First-principles data

BiSbTe<sub>3</sub>, two-dimensional (2D) nanosheet / r2SCAN / ionization potential 5.25 eV
ordered W<sub>0.5</sub>Mo<sub>0.5</sub>Se<sub>1.5</sub>Te<sub>0.5</sub>, two-dimensional (2D) nanosheet, -0.75% uniaxial strain along a shortest lattice vector / PBEsol (remark: doubtful) / ionization potential 5.31 eV